Calculated properties

formula  space group  case  theory  remark  result
Ga₇AlN₄P₄  P3m1, no. 156  -  r2SCAN  -  volume per atom 15.6 Å3/atom
LiPbCoH6  P3m1  -  MACE-MPA-0 (machine-learned potential)  without LO-TO splitting  maximum zone-center phonon frequency (no LO-TO splitting) 1875 cm⁻¹
CsAgBr₂I  I4/mmm, no. 139  -  PBEsol  doubtful  lowest ω_opt(Γ) (< 0 if imaginary) -59.03 cm⁻¹
PbZn5S4Te2  R3  -  r2SCAN  -  formation energy -0.74 eV atom⁻¹
Mg2AgGaSeO3  Cm  -  SevenNet-0 (machine-learned potential)  -  formation energy -1.58 eV atom⁻¹
tungsten aluminum oxide (WAlO₄)  C2/m, no. 12  -  v2-sregTM  doubtful  electron band mass 3.53 m₀
Cr₃CP  Cmcm, no. 63  magnetic moments reversed on every other (100) plane  r2SCAN  -  net spin moment 0.00 μB per atom
manganese tungsten oxide (Mn₃WO₈)  P2, no. 3  -  r2SCAN  not the ground state  net spin moment 0.92 μB per atom
lead tin sulfide (PbSn₂S₃)  P3̄m1, no. 164  -  HSE06  -  volume per atom 25.2 Å3/atom
SnPTe3  P21/m  -  r2SCAN  -  volume per atom 31.1 Å3/atom
Mn7Pb  Fm-3m  -  MS2  doubtful: it includes the strain energy of another functional's geometry  formation energy 0.48 eV atom⁻¹
intermetallic FePd₄Ni₄  I4/mmm, no. 139  -  WC  -  density of states within about 0.2 eV of the Fermi energy 1.056 states/eV per atom; spin polarization around the Fermi energy -68.97 %; maximum local spin moment 3.162 μ_B